Computed values

At the transition-state theory on r2SCAN+rVV10 level, HfCl4 adsorbed on a full inhibitor layer of aniline (bound by aniline → C6H6N* + ½ H2; 2.6 per nm²), less one molecule per cell, on bare Mo(110) surface (1.54 nm² cell, gas at 10 Pa) (remark: not checked against measurements; with estimated vibrations) shows a log10 of the equilibrium fractional coverage by the intact molecule, ignoring reactions (250 °C) of 0.0.
According to transition-state theory on r2SCAN+rVV10, tricarbonyl(cycloheptatriene)molybdenum adsorbed on TiN(111) surface with a full O monolayer at bulk-continuation N sites, one in three O present as O-H (0.93 nm² cell, gas at 10 Pa) (remark: not checked against measurements) has a log10 of the equilibrium fractional coverage by the intact molecule, ignoring reactions (250 °C) of -5.7.
At the transition-state theory on rev-vdW-DF2//r2SCAN+rVV10 level, phenylphosphonic acid adsorbed on bare Ru(0001) surface (1.01 nm² cell, gas at 10 Pa) (remark: this method missed its lab check on desorption) shows a log10 of the equilibrium fractional coverage by the intact molecule, ignoring reactions (250 °C) of 0.0.
According to transition-state theory on HSE06-D3(BJ)//r2SCAN+rVV10, (1-ethyl-1,4-cyclohexadiene)(ethylbenzene)ruthenium adsorbed on a full inhibitor layer of acetylacetone (enol) (bound by Hacac + NH2* → C5H7O2* + NH3; 3.4 per nm²), less one molecule per cell, on amorphous Si3N4 with 4.3 NH2 and 4.3 NH per nm² (1.16 nm² cell, gas at 10 Pa) (remark: not checked against measurements; one patch of a glass that a learned potential made; the slab has a lower form; with estimated vibrations) has a log10 of the equilibrium fractional coverage by the intact molecule, ignoring reactions (250 °C) of -8.0.
According to transition-state theory on ωB97M-V//r2SCAN+rVV10, H2 adsorbed on amorphous SiO2 with 4.1 OH per nm², carrying the product of O-H* + RuCpEt(CO)2 → O-Ru(C5H5)(CO)2* + C2H6 (1.45 nm² cell, gas at 10 Pa) (remark: not checked against measurements; one patch of a glass that a learned potential made; the precursor's own reaction is doubtful; the slab has a lower form) has a log10 of the equilibrium fractional coverage by the intact molecule, ignoring reactions (250 °C) of -7.9.
According to transition-state theory on r2SCAN+rVV10, dicarbonyl(methylcyclopentadienyl)(nitrosyl)molybdenum adsorbed on hydroxylated monoclinic ZrO2(-111) with 4.5 bridging OH nm⁻² (1.33 nm² cell, gas at 10 Pa) (remark: not checked against measurements) has a log10 of the equilibrium fractional coverage by the intact molecule, ignoring reactions (250 °C) of -5.4.
At the transition-state theory on optB88-vdW//r2SCAN+rVV10 level, (cyclopentadienyl)tris(dimethylamido)hafnium adsorbed on a full inhibitor layer of butylphosphonic acid (bound by BuPO3H2 → PC4H10O3* + ½ H2; 5.4 per nm²) on bare W(110) (1.48 nm² cell, gas at 10 Pa) (remark: not checked against measurements; with estimated vibrations) shows a log10 of the equilibrium fractional coverage by the intact molecule, ignoring reactions (250 °C) of -7.4.
According to transition-state theory on r2SCAN+rVV10, acetylacetone (enol) adsorbed on bare C54-TiSi2(001) (1.57 nm² cell, gas at 10 Pa) (remark: not checked against measurements; the slab has a lower form) has a log10 of the equilibrium fractional coverage by the intact molecule, ignoring reactions (250 °C) of 0.0.
At the transition-state theory on rev-vdW-DF2//r2SCAN+rVV10 level, HfCl4 adsorbed on a full inhibitor layer of butylamine (bound by BuNH2 → C4H10N* + ½ H2; 6.1 per nm²), less one molecule per cell, on bare Cu(111) (1.48 nm² cell, gas at 10 Pa) (remark: not checked against measurements; the adsorbed precursor has a lower state, perhaps behind a barrier; with estimated vibrations) shows a log10 of the equilibrium fractional coverage by the intact molecule, ignoring reactions (250 °C) of -9.4.
At the transition-state theory on r2SCAN+rVV10 level, HfCl4 adsorbed on a full inhibitor layer of 2,2,6,6-tetramethyl-3,5-heptanedione (enol) (bound by Hthd + OH* → C11H19O2* + H2O; 1.7 per nm²) on OH-terminated amorphous HfO2 (6.7 OH nm⁻²) (1.19 nm² cell, gas at 10 Pa) (remark: not checked against measurements; one patch of a glass that a learned potential made; with estimated vibrations) shows a log10 of the equilibrium fractional coverage by the intact molecule, ignoring reactions (250 °C) of -9.3.
At the transition-state theory on optB88-vdW//r2SCAN+rVV10 level, acetic acid adsorbed on bare Co(0001) surface (0.84 nm² cell, gas at 10 Pa) (remark: not checked against measurements) shows a log10 of the equilibrium fractional coverage by the intact molecule, ignoring reactions (250 °C) of -5.3.
According to transition-state theory on HSE06-D3(BJ)//r2SCAN+rVV10, Mo(CO)6 adsorbed on a full inhibitor layer of benzenethiol (bound by PhSH + OH* → C6H5S* + H2O; 2.7 per nm²) on OH-terminated amorphous Al2O3 (7.2 OH nm⁻²) (1.11 nm² cell, gas at 10 Pa) (remark: not checked against measurements; one patch of a glass that a learned potential made; the slab has a lower form; with estimated vibrations) has a log10 of the equilibrium fractional coverage by the intact molecule, ignoring reactions (250 °C) of -4.1.
At the transition-state theory on optB88-vdW//r2SCAN+rVV10 level, bis(ethylcyclopentadienyl)ruthenium adsorbed on OH-terminated amorphous InGaZnO4 (6.9 OH nm⁻²) (1.16 nm² cell, gas at 10 Pa) (remark: not checked against measurements; crowded by its periodic images; one patch of a glass that a learned potential made; the slab has a lower form) shows a log10 of the equilibrium fractional coverage by the intact molecule, ignoring reactions (250 °C) of -1.3.
According to transition-state theory on rev-vdW-DF2//r2SCAN+rVV10, HfI4 adsorbed on AlN(0001), with NH2 on three in four of the top Al atoms and NH3 on the rest (1.00 nm² cell, gas at 10 Pa) (remark: not checked against measurements; the polar slab has an unscreened field) has a log10 of the equilibrium fractional coverage by the intact molecule, ignoring reactions (250 °C) of -3.9.
At the transition-state theory on optB88-vdW//r2SCAN+rVV10 level, tricarbonyl(trimethylenemethane)ruthenium adsorbed on a full inhibitor layer of (dimethylamino)trimethylsilane (bound by SiMe3(NMe2) + H* → SiC3H9* + C2H7N; 2.5 per nm²) on disordered RuO2 layer on Ru(0001), with 3.8 OH per nm² (a model of ruthenium's native oxide) (1.57 nm² cell, gas at 10 Pa) (remark: not checked against measurements; its electronic state is in doubt; one patch of a glass that a learned potential made; with estimated vibrations) shows a log10 of the equilibrium fractional coverage by the intact molecule, ignoring reactions (250 °C) of -8.0.